When Ni<sub>2</sub>RhTa [I4/mmm, tetragonal] is calculated with r2SCAN, for the best-conducting or the mean polarisation (remark: above a zero of ε1 at 0.65 eV that is too damped to count), the E<sub>pl</sub> of the lowest plasmon mode (best-conducting or average polarization) is 9.87 eV.
When Mo<sub>4</sub>Nb<sub>3</sub>W<sub>2</sub> [P-3m1, trigonal] is calculated with r2SCAN, for the best-conducting or the mean polarisation (remark: above a zero of ε1 at 2.30 eV that is too damped to count), the E<sub>pl</sub> of the lowest plasmon mode (best-conducting or average polarization) is 11.04 eV.